Computed values

According to HSE06 on r2SCAN geometries, a Zn atom (bonded to 4 O at 1.93 to 2.11 Å) in non-crystalline In–Ga–Zn oxide with [In]:[Ga]:[Zn] = 1:3:6 (pristine structure from quench run 3) (remark: such values missed their lab check; a learned potential made the glass) has a quadrupole coupling C_Q of ⁶⁷Zn of 21.9 MHz.

At the r2SCAN-D4//ωB97X-D3(BJ) level, gaseous CoCp(CO) (name: carbonyl(cyclopentadienyl)cobalt) (remark: the singlet is spin-contaminated, so the true gap is probably about twice this) shows an electronic energy of the singlet relative to the triplet of 0.49 eV.

According to transition-state theory on r2SCAN+rVV10, the reaction C2H5S* → C2H5* + S* at a full inhibitor layer of ethanethiol (bound by EtSH → C2H5S* + ½ H2; 6.1 per nm²) on bare W(110) (1.48 nm² cell) (remark: this method missed its lab check on layers' densities and losses; other bonds change too; the products may lie far above their lowest places) has a log10 of the reverse rate constant in s⁻¹ (250 °C) of 4.6.

According to HSE06-D3(BJ)//r2SCAN+rVV10, the reaction SiH2(g) → SiH2* (addition to dangling bonds; the Si atom bridges the two sites) at two neighbouring atoms of a step's edge (bare Si and bare Si) on otherwise H-terminated 4H-SiC(000$\bar{1}$) with bilayer steps (in-plane supercell area 2.62 nm²) (remark: not checked against measurements; a structure isn't fully relaxed; its electronic state is in doubt) has a reaction energy (from the separated reactants to the product) of -4.54 eV.

At the r²SCAN level, Ru at the Σ3 (112)[1-10] symmetric tilt grain boundary in bcc Mo (one solute atom per 0.73 nm²) (remark: not checked against measurements) shows a free-surface segregation energy from a substitutional site in bulk Mo (negative if bound) (solute at its most stable site on either fracture surface) of -0.74 eV.

According to optB88-vdW//rev-vdW-DF2, the (10$\bar{1}$0) facet of trigonal Ni$_{2}$Al$_{3}$ (space group P$\bar{3}$m1, no. 164) (outer planes as cut: Al/AlNi/AlNi/Al at depths of 0.0/1.2/2.3/3.5 Å, axes: 4.0 × 4.0 × 4.9 Å) (remark: not checked against measurements) has a work function of 4.13 eV.

At the rev-vdW-DF2 level, the reaction Ir(EtCp)(cod)* → Ir(cod)* + (EtCp)* on Ir(111) precovered with 5.6 NH per nm² (1.61 nm² cell, cod: 1,5-cyclooctadiene) (remark: this method missed its lab check on clean surfaces' barriers; the layer has a lower arrangement that the search missed; the layer rearranges into a higher form than its reference, and a lower one may exist; the search may have missed a lower arrangement of the layer; the path may rise further; only an estimate, as no saddle converged) shows an activation barrier from the adsorbed reactant of 2.08 eV and an energy of the transition state relative to the gas-phase reactant of 0.96 eV.

At the rev-vdW-DF2 level, the reaction CH3CHO* → CH2CHO* + H* on Cu(111) shows a C-H distance in the transition state (breaking bond) of 1.58 Å, a magnitude of the transition state's imaginary frequency (rigid slab) of 976 cm-1, a net Bader charge on the adsorbate in the transition state of -0.50 e and a zero-point correction to the forward barrier of -0.18 eV.